Simulation summary

Within HSEsol+SOC, orthorhombic Lu2InSi2 [Immm] is found to have a calculated band gap of 0.00 eV.
As measured, S (Fddd) has a band gap of 2.6 eV (300 K). orthorhombic sulfur (S) [C2221] was studied in GW (G₀W₀@r2SCAN), where its calculated band gap equals 2.96 eV.
orthorhombic Ir3RuO8 [Immm] (+1% strain applied along the [100] axis) was studied in PBEsol+DMFT, where its largest lasting moment of a d shell in the paramagnet equals 0.297 μB, its largest instantaneous moment of a d shell equals 1.430 μB and its mass enhancement of the quasiparticles equals 1.124.
Li2NiO2 [P-3m1] (spins up-up-down) was studied in PBEsol+U, where its net magnetic moment equals 0.13 μB/atom.
Within CHGNet 0.3.0+D3(BJ) (machine-learned potential), NiAs-type barium oxide is found to have a volume of 21.1 Å³/atom.
monoclinic Ag9Cu3Sn4 [Pm] (-3% equibiaxial strain in (010)) was studied in SevenNet-0 (machine-learned potential), where its volume equals 18.0 Å³/atom.
K3MgZn2Sb3O12 [C2] was studied in PBEsol0, where its calculated band gap equals 4.63 eV.
Within r2SCAN, monoclinic Au8Ag3 [C2/m] (+1.5% equibiaxial strain in (001)) is found to have an energy relative to the unstrained cell of 2.477 meV/atom and a mean in-plane stress, positive in tension of 1.167 GPa.
In experiments on YNbO4 (M fergusonite (monoclinic), C2/c), the highest zone-centre phonon is 815 cm⁻¹ (powder, Raman-active modes only, Raman spectroscopy). Within PBEsol, tetragonal yttrium niobate (YNbO4) [I41/amd] (remark: without LO-TO splitting) is found to have a highest zone-center phonon frequency of 898 cm-1.
Within r2SCAN-L, cubic Ba4As2S [Fd-3m] is found to have a calculated smallest direct gap of 0.981 eV.
Within LAK, LaYAl2O6 [Imm2] (at 6 GPa) is found to have a volume of 10.5 Å³/atom.
Within r2SCAN+D3(BJ), Ga2SnI6 [R3] is found to have a hole mass (harmonic mean over directions) of 1.183 m_e.